First-principles data

| Compound | Symmetry | Case | Method | Remark | Result |
|---|---|---|---|---|---|
| ScCuAu3Sn | R3m | - | PET-MAD-S 1.6 (machine-learned potential) | - | heat of formation -0.30 eV atom⁻¹ |
| tetragonal B$_2$NP | #122 | +1% [100] uniaxial strain | vdW-DF-cx | - | strain energy per atom 1.177 meV/atom; σ (uniaxial, tension positive) 4.364 GPa |
| monoclinic Pb$_2$SiGe$_5$ | #8 | - | PET-OMAD-S (machine-learned potential) | - | heat of formation 0.21 eV atom⁻¹ |
| rhombohedral Ga$_2$In$_5$P$_5$As$_2$ | #160 | - | evGW0@r2SCAN | - | calculated minimum vertical band gap 1.022 eV |
| orthorhombic AlVNb | #74 | - | r2SCAN+rVV10 | - | density of states N(E) averaged over approximately E$_F$ ± 0.2 eV 0.834 states/eV per atom |
| PdAlTe4 | P-1 | - | DFT (PBEsol) | - | density of states N(E) averaged over approximately E$_F$ ± 0.4 eV 0.463 states/eV per atom |
| Ta2V2WFe | P4mm | - | PET-OMat-S (machine-learned potential) | - | arithmetic mean of the Voigt and Reuss shear moduli 63.52 GPa; Hill-averaged Young's modulus 172.8 GPa; elastic constant C$_{11}$ 306.0 GPa; elastic constant C$_{12}$ 163.5 GPa; elastic constant C$_{13}$ 151.2 GPa; elastic constant C$_{33}$ 310.3 GPa |
| CdGeBi2 | I-42d, no. 122 | in the CdPbBi2 lattice | DFT (r2SCAN) | without LO-TO splitting | highest-frequency Γ mode without LO–TO splitting 154 cm-1 |
| orthorhombic Ca$_3$SeTe$_2$ | #71 | - | rev-vdW-DF2 | - | directionally averaged hole effective mass (harmonic mean) 0.313 m_e; arithmetic mean of the Voigt and Reuss shear moduli 30.10 GPa; Hill-averaged Young's modulus 73.45 GPa; ν (Hill average) 0.220; aggregate compressional wave velocity V$_P$ 4.477 km/s |
| LaNi2Mg | R-3m | - | DFT (PBEsol) | - | incompressibility 68 GPa |
| cubic TlLiC | #216 | - | SCAN | - | volume 14.1 Å^3/atom |
| orthorhombic Al$_4$SrBaS$_4$Se$_4$ | #21 | under 6 GPa pressure | DFT (r2SCAN) | - | lowest optical-branch frequency at the BZ center (negative for an imaginary mode) 24.90 cm-1; average electronic part of the relative permittivity 4.904; direction-averaged n(0) 2.214 |